DFT results

compound; space group; functional; result
NaCuMoO4(OH); Pnma; r²SCAN; "spin polarisation of a current along its best direction 0.0 %; largest altermagnetic splitting 0.00 eV; mean altermagnetic splitting 0.000 eV; lead of the best altermagnetic order over the best other -3.9 meV per magnetic atom"
brunogeierite (Fe2GeO4); -; r2SCAN+U; "spin polarisation of a current along its best direction 0.0 %; largest altermagnetic splitting 0.00 eV; mean altermagnetic splitting 0.000 eV; lead of the best altermagnetic order over the best other -6.0 meV per magnetic atom"
SrGeRuO5; C2/c; r²SCAN; "spin polarisation of a current along its best direction 0.0 %; largest altermagnetic splitting 0.00 eV; mean altermagnetic splitting 0.000 eV; lead of the best altermagnetic order over the best other -2.6 meV per magnetic atom"
KIrF6; P42/m; r²SCAN; "spin polarisation of a current along its best direction 0.0 %; largest altermagnetic splitting 0.00 eV; mean altermagnetic splitting 0.000 eV; lead of the best altermagnetic order over the best other -2.4 meV per magnetic atom"
BaCoOS; Cmcm; r²SCAN; "spin polarisation of a current along its best direction 0.0 %; largest altermagnetic splitting 0.00 eV; mean altermagnetic splitting 0.000 eV"
MnTiO4; I41md; r²SCAN; "spin polarisation of a current along its best direction 0.0 %; largest altermagnetic splitting 0.00 eV; mean altermagnetic splitting 0.000 eV; lead of the best altermagnetic order over the best other -6.2 meV per magnetic atom"
YCrS3; Pnma; r²SCAN; "spin polarisation of a current along its best direction 0.0 %; largest altermagnetic splitting 0.00 eV; mean altermagnetic splitting 0.000 eV; lead of the best altermagnetic order over the best other -1.6 meV per magnetic atom"
K5CoO2Se; P4/mmm; r2SCAN+rVV10; "spin polarisation of a current along its best direction 0.0 %; largest altermagnetic splitting 0.00 eV; mean altermagnetic splitting 0.000 eV"
MnH2; P42/mnm; r²SCAN; "spin polarisation of a current along its best direction 0.0 %; largest altermagnetic splitting 0.00 eV; mean altermagnetic splitting 0.000 eV; lead of the best altermagnetic order over the best other -49.0 meV per magnetic atom"
LiRe2O6; P42/mnm; r²SCAN; "spin polarisation of a current along its best direction 0.0 %; largest altermagnetic splitting 0.00 eV; mean altermagnetic splitting 0.000 eV"
VFeSi; Pnma; r²SCAN; "spin polarisation of a current along its best direction 0.0 %; largest altermagnetic splitting 0.00 eV; mean altermagnetic splitting 0.000 eV; lead of the best altermagnetic order over the best other -3.6 meV per magnetic atom"
Ca2LuRuO6; P42/n; r²SCAN; "spin polarisation of a current along its best direction 0.0 %; largest altermagnetic splitting 0.00 eV; mean altermagnetic splitting 0.000 eV; lead of the best altermagnetic order over the best other -0.5 meV per magnetic atom"